Simulation summary

At the HSE06 level, MnFePtCo (Imm2, #44) (-2.4% axial strain in the [100] direction) (remark: doubtful: it relaxed to a cell whose proportions differ from the given one's by over 8%) shows a net magnetic moment μ of 0.00 Bohr magnetons per atom.

At the LDA level, VFeCoAu (Pmmm) (remark: doubtful) shows a net magnetic moment μ of 0.23 Bohr magnetons per atom.

At the r²SCAN level, SrMnSb2 (P4/nmm) (+0.75% biaxial strain in the (001) plane) shows a net magnetic moment μ of 0.00 Bohr magnetons per atom.

According to PBEsol, RbPrS2 (R-3m, #166) (+1.5% biaxial strain parallel to (0001)) has a net magnetic moment μ of 0.50 Bohr magnetons per atom.

According to PBEsol, VZn2 (C2/m, #12) (in the VAu2 lattice) has a net magnetic moment μ of 0.79 Bohr magnetons per atom.

At the PBEsol level, Nb2Co8NiGa (P3m1, #156) shows a net magnetic moment μ of 0.30 Bohr magnetons per atom.

According to LDA, ZrMnGe (I4/mmm) (+1.5% uniaxial strain along [001]) has a net magnetic moment μ of 0.42 Bohr magnetons per atom.

According to PBEsol+SOC, Mn2GeSe4 (I-42m) has a net magnetic moment μ of 0.00 Bohr magnetons per atom.

At the optB88-vdW level, Cs2CrBr6 (Fm-3m, #225) (uniaxial ε_[110] = +3%, ε⊥ = 0) shows a net magnetic moment μ of 0.26 Bohr magnetons per atom.

At the HSE06 level, CoNi3 (P-6m2) (+1.5% biaxial strain in the (0001) plane) shows a net magnetic moment μ of 1.11 Bohr magnetons per atom. In the lab, unstrained Co0.25Ni0.75 (alloy, fcc, Fm-3m) shows a saturation moment per atom of 0.876 μB (298 K).

According to PBEsol, NbFePd4 (Cmmm, #65) has a net magnetic moment μ of 0.00 Bohr magnetons per atom.

According to r2SCAN+SOC, TiFe2In (P4/mmm, #123) (remark: doubtful) has a net magnetic moment μ of 0.69 Bohr magnetons per atom.